[LDA] silver tetraiodocadmate(101) slab (space group I-42m, tetragonal), slab thickness = 5.7 Å (remark: doubtful: it includes the strain energy of another functional's geometry): surface energy = 0.15 J/m²
[r2SCAN+SOC] ordered Sn0.1Ge0.9 (space group I-4m2, tetragonal): density of states within about 0.4 eV of the Fermi level = 0.028 states/eV per atom
[r2SCAN] ordered Hg0.25Zn0.75S (space group P-43m, cubic), substitutional Ag impurity at the Hg site, site fraction 1/4: substitution energy = 0.96 eV
[HSE06] MnRhCoZn(110) slab (space group F-43m, cubic), slab thickness = 6.1 Å (remark: doubtful: it includes the strain energy of another functional's geometry): surface energy = 1.48 J/m²